With RPBE on rescaled rev-vdW-DF2 geometries, we obtain for a single Si-for-Cu substitution in the uppermost atomic plane of Cu(110) (remark: the same calculation in rev-vdW-DF2 missed its lab check on pure metals) a substitution energy (Si taken from solid Si, Cu returned to solid Cu) of -0.42 eV and a segregation energy (from the like site 3.7 Å deep, negative if this site is favored) of -0.24 eV.
With r2SCAN+rVV10 on rescaled rev-vdW-DF2 geometries, we obtain for Rh substituting for one Ni atom at a depth of 0.5 Å in Ni/Si-terminated NiSi(111) (axis convention b < a < c) (remark: the same calculation in rev-vdW-DF2 missed its lab check on pure metals) a substitution energy (Rh taken from solid Rh, Ni returned to ferromagnetic solid Ni) of -0.46 eV and a segregation energy (from the like site 4.0 Å deep, negative if this site is favored) of 0.06 eV.